Computed values

MoTiTe4 [P4/mmm], +1.5% biaxial strain in the (001) plane / vdW-DF-cx / density of electronic states g(E) within roughly 0.2 eV on either side of the Fermi level 1.118 states/eV per atom / DOS spin polarization near EF 5.76 % / maximum local spin moment 1.291 μ_B